First-principles data

With linear response in r2SCAN, we obtain for orthorhombic NaAuSn [Pnma] an EPC constant λ of 0.34.
With linear response in PBEsol, we obtain for cubic ThSe [Fm-3m] an EPC constant λ of 0.33.
With linear response in PBEsol, we obtain for cubic Mg3Ga [Pm-3m] an EPC constant λ of 0.47.
With linear response in PBEsol, we obtain for tetragonal TiCuH [P4/mmm] an EPC constant λ of 0.37.
With linear response in PBEsol, we obtain for Li2HgPb [P4/mmm] an EPC constant λ of 0.69.
Calculations on tetragonal SrPdN [P42/mmc] with linear response in PBEsol yield an EPC constant λ of 0.09.
Calculations on rhombohedral Sc2TlC [R3m] with linear response in PBEsol yield an EPC constant λ of 0.44.
With linear response in PBEsol, we obtain for cubic LiAg2Ge [Fm-3m] an EPC constant λ of 0.43.
With linear response in PBEsol, we obtain for TiAs [Fm-3m] an EPC constant λ of 0.74.
Calculations on BaCa2Au4 [Immm] with linear response in PBEsol yield an EPC constant λ of 0.25.
Calculations on tetragonal ZrSiS [P4/nmm] with linear response in r2SCAN yield an EPC constant λ of 0.11.
Calculations on orthorhombic LaPb2 [Cmmm] with linear response in PBEsol yield an EPC constant λ of 0.47.
Calculations on L12 LiAl3 with linear response in r2SCAN yield an EPC constant λ of 0.37.
Calculations on cubic Ag3Sn [Pm-3m] with linear response in PBEsol yield an EPC constant λ of 0.37.
With linear response in PBEsol, we obtain for Ca3Zn [Cmcm] an EPC constant λ of 0.29.
Calculations on TlB6 [Pm-3m] with linear response in PBEsol yield an EPC constant λ of 0.61.
With linear response in PBEsol, we obtain for rhombohedral Th2TlSb [R-3m] an EPC constant λ of 0.12.
Calculations on Li2Au3Sn [P-3m1] with linear response in r2SCAN yield an EPC constant λ of 0.70.
Calculations on rhombohedral YScSe2 [R-3m] with linear response in PBEsol yield an EPC constant λ of 0.87.
With linear response in r2SCAN, we obtain for hexagonal ReTc2C [P-6m2] an EPC constant λ of 0.43.
Calculations on cubic V6TcSi [Pm-3] with linear response in PBEsol yield an EPC constant λ of 0.46.
With linear response in PBEsol, we obtain for CsCl-type LuHg [Pm-3m] an EPC constant λ of 0.42.
Calculations on cubic Zr3AlH [Pm-3m] with linear response in PBEsol yield an EPC constant λ of 0.55.
Calculations on hexagonal SrRh3B2 [P6/mmm] with linear response in r2SCAN yield an EPC constant λ of 0.15.